First-principles data

baddeleyite (zirconia), Ga–Nb defect pair (Ga_{Zr}–Nb_{Zr}), charge -1, spin 1/2, about C1 symmetry, nucleus: Nb with 7 O at 1.99 to 2.28 Å, part of the defect and with the most spin by r²SCAN on HSE06 geometries (remark: not checked against measurements) -> ⁹³Nb quadrupolar coupling constant (CQ) 118 MHz